[a mean-field microkinetic model on r²SCAN+rVV10//rev-vdW-DF2 (worse than guessing on published processes)] thermal ALD of TiSi2 on Si-terminated C54-TiSi2(111) from Ti(C6H6)2, then Si3H8, doses: 10 Pa for 2 s then 100 Pa for 10 s, with 5 s purges (remark: this model missed its lab check; the model has no sink for the precursor's carbon, so any that stays limits growth; saturation is unsure, as dense layers rebuild the surface; no growth of TiSi2, with solid SiC favoured; that may be false, as this functional puts deposition too far uphill): net Si growth per cycle (300 °C) = 0.00 atoms/nm², net Ti growth per cycle (300 °C) = 0.00 atoms/nm², net Si growth per cycle (400 °C) = 0.00 atoms/nm², net Ti growth per cycle (400 °C) = 0.00 atoms/nm²
[a mean-field microkinetic model on rev-vdW-DF2 (worse than guessing on published processes)] thermal atomic layer deposition of WSi₂ from WOCl₄ followed by Si₂H₆ on the Si-terminated (112) surface of tetragonal WSi₂, doses: 10 Pa for 2 s then 100 Pa for 10 s, with 5 s purges (remark: this model missed its lab check; some by-products' volatility is assumed; saturation is unsure, as dense layers rebuild the surface; no growth of WSi2, with solid SiO2 favoured; that may be false, as this functional puts deposition too far uphill; not yet steady): net Si growth per cycle (200 °C) = 0.0051 atoms/nm², net W growth per cycle (200 °C) = 0.00 atoms/nm²
[a mean-field microkinetic model on rev-vdW-DF2 (worse than guessing on published processes)] thermal TiSi ALD (TiI₄ → Si₃H₈) on the Si-terminated (210) face of TiSi (axis convention b < c < a), doses: 10 Pa for 2 s then 100 Pa for 10 s, with 5 s purges (remark: this model missed its lab check; some by-products' volatility is assumed; no growth of TiSi; that may be false, as this functional puts deposition too far uphill): net Si growth per cycle (100 °C) = 0.00 atoms/nm², net Ti growth per cycle (100 °C) = 0.00 atoms/nm², net Si growth per cycle (200 °C) = 0.00 atoms/nm², net Ti growth per cycle (200 °C) = 0.00 atoms/nm², net Si growth per cycle (300 °C) = 0.00 atoms/nm², net Ti growth per cycle (300 °C) = 0.00 atoms/nm²
[a mean-field microkinetic model on RPBE//rev-vdW-DF2 (worse than guessing on published processes)] thermal ALD of TaSi2 on Si-terminated TaSi2(10-12) from TaCp(CO)4, then SiH4, then H2, doses: 10 Pa for 2 s then 100 Pa for 10 s then 100 Pa for 10 s, with 5 s purges (remark: this model missed its lab check; the model has no sink for the precursor's carbon, so any that stays limits growth; saturation is unsure, as dense layers rebuild the surface; no growth of TaSi2; that may be false, as this functional puts deposition too far uphill): net Si growth per cycle (400 °C) = 0.00 atoms/nm², net Ta growth per cycle (400 °C) = 0.00 atoms/nm²